DFT results

| compound | case | theory | remark | energy of the transition state with respect to the separated reactants [eV] | ΔE$_{TS}$, inhibited minus uninhibited surface, each at its best site [eV] |
|---|---|---|---|---|---|
| pristine Mo(110) | reaction Ru(tmm)(CO)3 → Ru(tmm)(CO)2* + CO* (Ru(tmm)(CO)3 = tricarbonyl(trimethylenemethane)ruthenium) at a full inhibitor layer of acetylacetone (enol) (bound by Hacac → C5H7O2* + ½ H2; 3.3 per nm²), less one molecule per cell,, slab cell with a surface area of 1.54 nm² | optB88-vdW//r²SCAN+rVV10 | not checked against measurements; the top may be a constrained point on the way into the layer | 0.32 | 4.81 |